crystal, space group, case, theory, remark, E_surf [J/m2]
(101) tetragonal TiCo5Al4 surface, P4/mmm, 8.4 Å film, GGA-PBEsol, -, 3.0
(100) tetragonal Cs2CuBrCl6 surface, I4/mmm, 15.0 Å film, DFT-LDA, doubtful: it includes the strain energy of another functional's geometry, 0.2
(100) tetragonal V7Rh surface, I4/mmm, 8.4 Å film, GGA-PBEsol, -, 2.9
(110) cubic BaSrSi surface, F-43m, 10.9 Å film, MACE-MPA-0+D3(BJ) (machine-learned potential), -, 0.6
V3SiC, Pnma, "(001) surface, 16.7 Å film", rev-vdW-DF2, doubtful: it includes the strain energy of another functional's geometry, 3.0
LaS2, Pnma, "(100) surface, 8.0 Å film", r2SCAN+D3(BJ)-ATM, -, 0.7
(100) orthorhombic ordered Ge2.5Si1.5C surface, Imm2, 5.4 Å film, r²SCAN, "doubtful: the cells may differ in a second way, such as a distortion that only some of them made, so their differences needn't come from the stated change", 1.2
(100) orthorhombic Cs3AgF4 surface, Immm, 8.1 Å film, r²SCAN, -, 0.3
(001) orthorhombic Ti5WRu6 surface, Immm, 19.4 Å film, PET-OMat-S (machine-learned potential), -, 2.3
YMoO3, Pnma, "(100) surface, 5.9 Å film", r²SCAN, not the ground state; doubtful: the cell's symmetry or starting geometry may have kept it from a lower structure, 1.6
(100) orthorhombic Cs2SnBrI3 surface, Immm, 11.5 Å film, AM05, doubtful: it includes the strain energy of another functional's geometry, 0.1
FeAlO4, I41md, "(100) surface, 9.3 Å film", r²SCAN, not the ground state; doubtful: it includes the strain energy of another functional's geometry, 1.0